Task: estimate the r2SCAN+rVV10 result for the reaction [C4H6O2]H* + RuO4 → [C4H6O2]ORuO2(OH)* at a full inhibitor layer of butanoic acid (bound by nPrCOOH + OH* → C4H7O2* + H2O; 3.4 per nm²) on amorphous SiO2 with 4.1 OH/nm² (1.45 nm² surface unit cell) (remark: one patch of a glass that a learned potential made; the slab has a lower form).
Answer: QTAIM charge of the reacting C atom at the transition state -0.06 e and QTAIM charge of the reacting H atom at the transition state 0.40 e

Task: estimate the HSE06 on r2SCAN geometries result for a Ga atom (neighbours O at 1.78, 1.89 and 1.90 Å; H at 1.58 Å; nearest metal Zn at 3.07 Å; 1.58 Å from the defect) at an O vacancy holding one H (charge -1; as H on metal; the missing O was bonded to 1 In, 2 Ga and 1 Zn; nearest metals Ga at 1.8 Å, In at 2.5 Å, Ga at 2.5 Å, Zn at 2.7 Å and Zn at 2.9 Å) in InGaZnO4 in a low-density amorphous state at 5.53 g/cm³ (remark: such values missed their lab check; a learned potential made the glass; it may ionize in a larger cell; metals trap two of the electrons, and in HSE06 such forms are almost never as stable as charge +1; includes a lasting rearrangement of the glass).
Answer: gallium-71 quadrupolar coupling C_Q -26.7 MHz and EFG asymmetry parameter η 0.34